[PBEsol] Ruddlesden-Popper Ba2SnO4 (I4/mmm): calculated largest gap near E_F = 2.793 eV, calculated E_gap (HOMO-LUMO) = 2.793 eV
[MACE-MPA-0 (machine-learned potential)] SrSnO3 (P21/m), neutral V(O) (site 1 of 3), supercell size: 30 atoms, reference: pure elements (remark: doubtful: it relaxed to a cell whose proportions differ from the given one's by over 8%): defect formation energy = 2.8 eV